Calculated properties

fluorite CaF₂, Cl at an interstitial site by DD-RSH-CAM (remark: a lower state may be missing; the host's gap may be too wide; this method missed its lab check) -> transition level (+1/−1) above E_v 5.58 eV, transition level (+1/−1) below E_c 7.77 eV
rutile O₂Sn, Cu dopant on a Sn site by hybrid DFT (HSE06) (remark: less sure for a partly filled d or f shell; the host's gap may be too narrow; this method missed its lab check) -> donor level (+1/0) above E_v 0.23 eV, donor level (+1/0) below E_c 2.63 eV, acceptor level (0/−1) above E_v 0.75 eV, acceptor level (0/−1) below E_c 2.11 eV, double acceptor level (−1/−2) above E_v 2.38 eV, double acceptor level (−1/−2) below E_c 0.48 eV
indium gallium zinc oxide InGaZnO₄ in P2/m, Zn antisite on the Ga site, cation-ordered structure, lowest-energy configuration for each charge state by DD-r2SCAN (remark: not checked against measurements) -> donor level (+1/0) above E_v 0.60 eV, rate of change with pressure of E_T − E_V for the (+1/0) level -23 meV/GPa, pressure derivative of the (+1/0) level depth below the conduction-band minimum 46 meV/GPa
magnesium oxide MgO, Sb dopant on a Mg site by r2SCAN with HSE06 band edges (remark: a charge may not be stable; the host's gap may be too narrow) -> donor level (+1/0) above E_v 5.98 eV, donor level (+1/0) below E_c 0.55 eV, acceptor level (0/−1) above E_v 6.16 eV, acceptor level (0/−1) below E_c 0.38 eV